Simulation summary

According to r2SCAN+rVV10, the removal of one surface atom as SiBr3(g) on HBr-covered Si(111)-(2×2) adatom–rest-atom reconstruction (7.8 HBr per nm², starting from the bare surface) (surface area of 1.53 nm² per cell) (remark: not checked against measurements; a rebuilt layer, which a real surface needn't reach; an upper bound) has an energy cost of removal at the easiest site found, with any ligands abstracted from the surface of 2.51 eV.
According to RPBE//r2SCAN+rVV10, the removal of one surface atom as GeO(g) on Ge(110) surface with each top-layer Ge bonded to one H, after 8.8 O/nm² are adsorbed (surface area of 1.36 nm² per cell) (remark: not checked against measurements; an upper bound) has an energy cost of removal at the easiest site found, with any ligands abstracted from the surface of 2.63 eV.
At the rev-vdW-DF2//r2SCAN+rVV10 level, the removal of one surface atom as CH2(g) on H-terminated diamond(100)-(2×1), one H per dimer atom, after adsorption of 3.0 HCl per nm² (surface area of 1.01 nm² per cell) (remark: not checked against measurements; a rebuilt layer, which a real surface needn't reach; an upper bound) shows an energy cost of removal at the easiest site found, with any ligands abstracted from the surface of 5.97 eV.